{"formula": "the aqueous conversion of [In(C7H6N2)(H2O)5]³⁺ (octahedral, singlet, ligand bound by 1 ring N, protonated at ring N) to [In(C7H6N2)(H2O)6]³⁺ (pentagonal bipyramidal, singlet, ligand bound by 1 ring N, protonated at ring N)", "case": "balanced by liquid water; ligand, in any protonation state: benzimidazole", "xc": "ωB97M-V/SMD//B3LYP-D4 with 12 explicit outer waters and a learned potential's vibrations", "remark": "not checked against measurements; unsure by about 10 kJ/mol", "standard Gibbs energy change at 25 °C [kJ mol⁻¹]": 8.0}
{"formula": "aqueous conversion of [Ta(H3SiO4)2(OH)3(H2O)] (distorted octahedral, singlet, ligand bound by 2 O, protonated at O ×6) to [TaO(H3SiO4)2(OH)(H2O)2] (octahedral, singlet, ligand bound by 2 O, protonated at O ×6)", "case": "balanced by liquid water; ligand, in any protonation state: silicate", "xc": "r²SCAN-D4/SMD//B3LYP-D4 with no outer waters", "remark": "not checked against measurements", "standard Gibbs energy change at 25 °C [kJ mol⁻¹]": 14.7}
{"formula": "aqueous conversion of [WO3(C2H4NO2)(OH)]²⁻ (distorted octahedral, singlet, ligand bound by 1 amine N and 1 carboxyl O) to [WO2(C2H4NO2)(OH)3]²⁻ (octahedral, singlet, ligand bound by 1 amine N)", "case": "balanced by liquid water; ligand, in any protonation state: glycinate", "xc": "PBE0-D3(BJ)/SMD//B3LYP-D4 with no outer waters", "remark": "not checked against measurements", "standard Gibbs energy change at 25 °C [kJ mol⁻¹]": 22.9}
{"formula": "the aqueous conversion of [MoO2(O2)(H2O)2] (trigonal prismatic, singlet, ligand bound by 2 O) to [MoO(O2)(OH)2(H2O)] (octahedral, singlet, ligand bound by 2 O)", "case": "balanced by liquid water; ligand, in any protonation state: peroxide", "xc": "ωB97M-V/SMD//B3LYP-D4 with 12 explicit outer waters and a learned potential's vibrations", "remark": "not checked against measurements; unsure by about 10 kJ/mol", "standard Gibbs energy change at 25 °C [kJ mol⁻¹]": 42.0}
{"formula": "aqueous conversion of [B(C4H4O6)(OH)] (trigonal planar, singlet, ligand bound by 2 alcohol O, protonated at carboxyl O ×2) to [B(C4H5O6)(OH)2] (trigonal planar, singlet, ligand bound by 1 alcohol O, protonated at alcohol O and carboxyl O ×2)", "case": "balanced by liquid water; ligand, in any protonation state: L-tartrate", "xc": "ωB97M-V/SMD//B3LYP-D4 with no outer waters", "remark": "not checked against measurements", "standard Gibbs energy change at 25 °C [kJ mol⁻¹]": 8.3}
{"formula": "aqueous conversion of [Ru(C2H3O2)(H2O)5]⁺ (octahedral, singlet, ligand bound by 1 carboxyl O) to [Ru(C2H3O2)(H2O)4]⁺ (octahedral, singlet, ligand bound by 2 carboxyl O)", "case": "balanced by liquid water; ligand, in any protonation state: acetate", "xc": "LC-ωPBE-D3(BJ)/SMD//B3LYP-D4 with no outer waters", "remark": "not checked against measurements", "standard Gibbs energy change at 25 °C [kJ mol⁻¹]": 13.7}
{"formula": "aqueous conversion of [Co(C2O4)(H2O)4] (octahedral, quartet, ligand bound by 2 carboxyl O) to [Co(C2O4)(H2O)3] (trigonal bipyramidal, quartet, ligand bound by 2 carboxyl O)", "case": "balanced by liquid water; ligand, in any protonation state: oxalate", "xc": "LC-ωPBE-D3(BJ)/SMD//B3LYP-D4 with no outer waters", "remark": "not checked against measurements", "standard Gibbs energy change at 25 °C [kJ mol⁻¹]": 17.6}
{"formula": "aqueous conversion of [Zn(C4H5NO4)(H2O)3] (octahedral, singlet, ligand bound by 1 amine N and 2 carboxyl O) to [Zn(C4H5NO4)(H2O)2] (trigonal bipyramidal, singlet, ligand bound by 1 amine N and 2 carboxyl O)", "case": "balanced by liquid water; ligand, in any protonation state: iminodiacetate", "xc": "ωB97M-V/SMD//B3LYP-D4 with no outer waters", "remark": "not checked against measurements", "standard Gibbs energy change at 25 °C [kJ mol⁻¹]": -0.8}
{"formula": "aqueous conversion of [Zr(H3SiO4)(OH)(H2O)6]²⁺ (dodecahedral, singlet, ligand bound by 1 O, protonated at O ×3) to [Zr(H3SiO4)(OH)(H2O)5]²⁺ (pentagonal bipyramidal, singlet, ligand bound by 1 O, protonated at O ×3)", "case": "balanced by liquid water; ligand, in any protonation state: silicate", "xc": "PBE0-D3(BJ)/SMD//B3LYP-D4 with no outer waters", "remark": "not checked against measurements", "standard Gibbs energy change at 25 °C [kJ mol⁻¹]": -10.0}
{"formula": "aqueous conversion of [In(C6H6O7)(H2O)4]⁺ (pentagonal bipyramidal, singlet, ligand bound by 1 alcohol OH and 2 carboxyl O, protonated at carboxyl O and coordinated alcohol O) to [In(C6H6O7)(H2O)3]⁺ (octahedral, singlet, ligand bound by 1 alcohol OH and 2 carboxyl O, protonated at carboxyl O and coordinated alcohol O)", "case": "balanced by liquid water; ligand, in any protonation state: citrate", "xc": "LC-ωPBE-D3(BJ)/SMD//B3LYP-D4 with no outer waters", "remark": "not checked against measurements", "standard Gibbs energy change at 25 °C [kJ mol⁻¹]": -16.8}
{"formula": "aqueous conversion of [Mo(OH)3(H2O)3]⁺ (distorted octahedral, triplet) to [MoO(OH)(H2O)4]⁺ (octahedral, singlet)", "case": "atom balance closed with H2O(liq)", "xc": "r²SCAN-D4/SMD//B3LYP-D4 with no outer waters", "remark": "not checked against measurements", "standard Gibbs energy change at 25 °C [kJ mol⁻¹]": 37.3}
{"formula": "aqueous conversion of [Y(NH3)(H2O)7]³⁺ (square antiprismatic, singlet) to [Y(NH3)(H2O)8]³⁺ (tricapped trigonal prismatic, singlet)", "case": "atom balance closed with H2O(liq)", "xc": "PBE0-D3(BJ)/SMD//B3LYP-D4 with no outer waters", "remark": "not checked against measurements", "standard Gibbs energy change at 25 °C [kJ mol⁻¹]": 22.3}